DFT results

compound  space group  method  remark  ω_max(Γ) [cm⁻¹]
CaScTeSe  R3m  PET-OMat-S (machine-learned potential)  without LO-TO splitting  213